Calculations on a single Ru adatom on the Cu_0.75Si_0.25 top layer of Cu(111) with r2SCAN+rVV10 (remark: functionals disagree on its spin; the added element's arrangement is assumed) yield an exchange-reaction energy with a surface atom of -1.336 eV.